Calculated properties

DFT-LDA run on VWSe2Te2 (P-6m2, no. 187) finished: DOS near EF (about ±0.2 eV) = 0.540 states/eV per atom, spin polarization P close to the Fermi level = -0.91 %, maximum spin magnetic moment on a single atom = 0.543 μB
DFT (r2SCAN) run on GeSe (P63/mmc, no. 194), at 0.5 GPa finished: DOS near EF (about ±0.2 eV) = 0.132 states/eV per atom
PBEsol+U run on Zr2OF5 (Imm2), on the lattice of Ti2OF5 finished: DOS near EF (about ±0.2 eV) = 0.666 states/eV per atom
DFT (PBEsol) run on Hf6CoGa2 (P-62m, no. 189), at 8 GPa finished: DOS near EF (about ±0.2 eV) = 1.042 states/eV per atom